DFT results

[PET-OMAD-S (machine-learned potential)] Ta2Pt2In (I4/mmm): elastic stiffness c44 = 29.13 GPa, Poisson's ratio (Hill) = 0.411, longitudinal acoustic velocity (polycrystalline average) = 3.502 km/s, polycrystalline transverse sound velocity = 1.359 km/s, elastic Debye temperature θD = 176.6 K
[DFT-PBEsol] Y2PdAg (Fm-3m): elastic stiffness c44 = 33.18 GPa, Poisson's ratio (Hill) = 0.346, longitudinal acoustic velocity (polycrystalline average) = 4.146 km/s, polycrystalline transverse sound velocity = 2.011 km/s, elastic Debye temperature θD = 240.9 K
[PET-MAD-S 1.6+D3(BJ) (machine-learned potential)] KMg4P3 (P4/mmm): elastic stiffness c44 = 5.39 GPa, Poisson's ratio (Hill) = 0.266
[PET-OMat-S (machine-learned potential)] Li4SrAs2 (R-3m): elastic stiffness c44 = 26.24 GPa, Poisson's ratio (Hill) = 0.157, longitudinal acoustic velocity (polycrystalline average) = 5.001 km/s, polycrystalline transverse sound velocity = 3.191 km/s, elastic Debye temperature θD = 388.7 K
[DFT (LDA)] LaAuO (P4/nmm): elastic stiffness c44 = 12.10 GPa, Poisson's ratio (Hill) = 0.375, longitudinal acoustic velocity (polycrystalline average) = 3.519 km/s, polycrystalline transverse sound velocity = 1.573 km/s, elastic Debye temperature θD = 196.9 K, harmonic mean of the directional hole effective masses = 0.495 m_0
[DFT-PBEsol] CdZnAl4O8 (R3m): elastic stiffness c44 = 55.60 GPa, maximum phonon frequency at Γ (simulation cell) = 817.9 cm^-1, Poisson's ratio (Hill) = 0.331, longitudinal acoustic velocity (polycrystalline average) = 7.649 km/s, polycrystalline transverse sound velocity = 3.841 km/s, elastic Debye temperature θD = 593.5 K
[PET-OMAD-S (machine-learned potential)] CaCu2Au3 (P6/mmm): elastic stiffness c44 = 43.44 GPa, Poisson's ratio (Hill) = 0.332, longitudinal acoustic velocity (polycrystalline average) = 3.822 km/s, polycrystalline transverse sound velocity = 1.916 km/s, elastic Debye temperature θD = 244.2 K
[PET-OMat-S (machine-learned potential)] AgZn2AlTe4 (I-42m): elastic stiffness c44 = 24.61 GPa, Poisson's ratio (Hill) = 0.309, longitudinal acoustic velocity (polycrystalline average) = 3.543 km/s, polycrystalline transverse sound velocity = 1.863 km/s, elastic Debye temperature θD = 198.5 K